[r²SCAN+rVV10] triclinic GeSbO3(AsO4) (space group P-1, #2): incompressibility = 64 GPa
[r²SCAN] monoclinic Cu27Se16 (space group P2, #3): incompressibility = 82 GPa
[r²SCAN] hexagonal LaNiSnH2 (space group P63/mmc, #194): incompressibility = 88 GPa
[r²SCAN] orthorhombic FeNi2 (space group Cmcm, #63): incompressibility = 204 GPa
[r²SCAN] hexagonal CaNi2Al3 (space group P6/mmm, #191): incompressibility = 102 GPa
[r²SCAN] Pb2Ti3O8 (space group R-3m): incompressibility = 52 GPa
[r²SCAN] tetragonal MnFeCo2 (space group P4/nmm, #129): incompressibility = 165 GPa
[r²SCAN+rVV10] monoclinic CuNb7S16 (space group P2/c, #13): incompressibility = 48 GPa
[r²SCAN] YThRu2 (space group Amm2): incompressibility = 87 GPa
[r²SCAN] rhombohedral CsZr3CoP2S2 (space group R-3m, #166): incompressibility = 96 GPa
[r²SCAN+rVV10] Ba4SiN4 (space group P-43n): incompressibility = 74 GPa
[r²SCAN] monoclinic Ta8AsS (space group C2/m, #12): incompressibility = 166 GPa
[r²SCAN] monoclinic KTi6C4O4 (space group P21/m, #11): incompressibility = 125 GPa
[r²SCAN] rhombohedral Hg2In8SnSe3S13 (space group R3m, #160): incompressibility = 61 GPa
[r²SCAN+rVV10] orthorhombic CuGa3Se5 (space group C222, #21): incompressibility = 50 GPa
[r²SCAN] orthorhombic CaAcSi2 (space group Amm2, #38): incompressibility = 58 GPa
[r²SCAN] orthorhombic BaY4AcO8 (space group Pmn21, #31): incompressibility = 127 GPa
[r²SCAN] cubic Ca3ZnO (space group Pm-3m, #221): incompressibility = 52 GPa
[r²SCAN] cubic ThVN3 (space group Pm-3m, #221): incompressibility = 267 GPa
[r²SCAN+rVV10] monoclinic SbAsO3 (space group P21/c, #14): incompressibility = 19 GPa
[r²SCAN+rVV10] orthorhombic LiCdAlTe3 (space group C2221, #20): incompressibility = 35 GPa
[r²SCAN] monoclinic Hf16Nb17Ge15 (space group Cm, #8): incompressibility = 160 GPa
[r²SCAN+U+rVV10] orthorhombic sodium cuprate(III) (space group Pmmn, #59): incompressibility = 87 GPa
[r²SCAN+rVV10] monoclinic TaNClF (space group C2/m, #12): incompressibility = 23 GPa